Simulation summary

Task: estimate the DFT-r2SCAN result for Na$_4$B$_2$O$_5$ (C2/c, #15).
Answer: theoretical band gap 3.70 eV

Task: estimate the DFT-r2SCAN result for interstitial H in URh2B2C (I4/mmm).
Answer: binding energy of a single interstitial H atom -0.70 eV, V(host + one H atom) − V(host) 2.7 Å³ and change in the cell's net magnetic moment due to a single hydrogen interstitial 0.12 μ_B

Q: What does DFT-r2SCAN give for double perovskite TaGaCa$_2$O$_6$?
A: The formation energy from the elements is -3.05 eV per atom.

As measured, MgKF3 (Pm-3m) has a bulk modulus of 75.1 GPa (adiabatic).
Q: What does DFT-r2SCAN give for perovskite MgKF$_3$?
A: The bulk modulus is 78 GPa.